gamma-copper monoiodide by GFN1-xTB (tight binding) -> electron effective mass 0.16 electron masses; vs lab value: electron mass = 0.3 m_e (γ, zincblende)
Al5PAs4 (R3m), on the lattice of Ga5PAs4 by r2SCAN -> electron effective mass 0.32 electron masses
cadmium zinc selenide CdZn4Se5 (R3m, No. 160), (0001) in-plane biaxial strain of -1.5%, no out-of-plane cell relaxation by WC -> electron effective mass 0.10 electron masses
BaCl2 (barium dichloride) (Pnma, No. 62), biaxial ε_∥ = -1.5%, (100) plane by PBEsol -> electron effective mass 0.68 electron masses
B-diniobium pentoxide, -1.5% [100] uniaxial strain by PBE -> electron effective mass 1.20 electron masses; vs lab value: unstrained Nb2O5 (phase not stated): electron mass = 3 m_e (density-of-states)
CaHfO6PbTi (Pm, No. 6), at 12 GPa by r2SCAN (remark: doubtful: the cells may differ in a second way, such as a distortion that only some of them made, so their differences needn't come from the stated change) -> electron effective mass 0.77 electron masses
TeBr2 (tellurium(II) bromide) (P4_2/mnm, No. 136), at 4 GPa by r2SCAN+D3(BJ) -> electron effective mass 0.23 electron masses
tetragonal barium metatitanate, biaxial ε_∥ = +1.2%, (110) plane by r2SCAN (remark: doubtful) -> electron effective mass 0.69 electron masses; vs lab value: BaTiO3 (P4mm): electron mass = 6.5 m_e (n-type)
GeO7SiY2 (C2/m, No. 12), -1% [100] uniaxial strain by PBEsol -> electron effective mass 0.48 electron masses
barium lithium selenide BaLi2Se2 (I4/mmm, No. 139) by PBE (remark: doubtful) -> electron effective mass 0.46 electron masses
BiS3Sb (C2, No. 5) by optB88-vdW -> electron effective mass 0.30 electron masses
Sn3As4 (P-43m) by PBE -> electron effective mass 0.09 electron masses
LuTaO4 (lutetium orthotantalate) (P2/c, No. 13) by PBE (remark: doubtful) -> electron effective mass 1.56 electron masses
AlBP2 (P3m1, No. 156), biaxial ε_∥ = +1%, (0001) plane by PBEsol -> electron effective mass 0.40 electron masses
scandium indium nitride Sc3In2N5 (Immm, No. 71) by PBEsol (remark: doubtful) -> electron effective mass 0.46 electron masses
La2ScAlO6 (P4/mmm) by PBE -> electron effective mass 0.61 electron masses
lithium lead niobium oxide Li2PbNb2O7 (I4/mmm, No. 139) by PBE -> electron effective mass 0.45 electron masses
yttrium scandium aluminum oxide YScAl2O6 (P-3m1, No. 164), (10-10) in-plane biaxial strain of +1%, no out-of-plane cell relaxation by PBE -> electron effective mass 0.41 electron masses
CaCl2-type calcium dibromide (Pnnm, No. 58) by PBE+D3(BJ) -> electron effective mass 0.81 electron masses
AlB4N5 (R3m), -2% biaxial strain in the (10-10) plane by GFN1-xTB (tight binding) (remark: doubtful) -> electron effective mass 2.19 electron masses
C2SiZr (P6_3mc, No. 186) by PBEsol -> electron effective mass 0.46 electron masses
ZrTiO4 (zirconium titanate) (I-4m2, No. 119) by PBE -> electron effective mass 0.79 electron masses
scandium indium gallium nitride ScInGaN3 (Imm2, No. 44) by PBEsol -> electron effective mass 0.21 electron masses
lithium silver chloride Li4AgCl5 (R-3m, No. 166), +1% [11-20] uniaxial strain by LDA -> electron effective mass 0.63 electron masses
Br2Ca4NSb (I-4m2, No. 119), at 4 GPa by GLLB-SC -> electron effective mass 0.40 electron masses
CdO6Si2Sn (C2/c, No. 15), biaxial ε_∥ = -2.4%, (001) plane by TPSS (remark: doubtful) -> electron effective mass 2.09 electron masses
HfGeO4 (hafnium germanate) (P-4m2, No. 115) by PBEsol -> electron effective mass 0.24 electron masses
Cu3S2Se2V (Cmm2, No. 35) by PBE (remark: doubtful) -> electron effective mass 1.64 electron masses
magnesium zinc oxide MgZn2O3 (Cm, No. 8) by PBE (remark: doubtful: the differences between the cells may be largely numerical noise or rounding) -> electron effective mass 0.23 electron masses
GeHf2O8Ti (P2, No. 3), +1.5% [001] uniaxial strain by PBEsol (remark: doubtful) -> electron effective mass 1.14 electron masses
Cd3S2Se (P31m, No. 157) by PBEsol -> electron effective mass 0.09 electron masses
Ta2O5 (ditantalum pentoxide) (C2/m, No. 12), biaxial ε_∥ = +1%, (100) plane by PBE -> electron effective mass 0.74 electron masses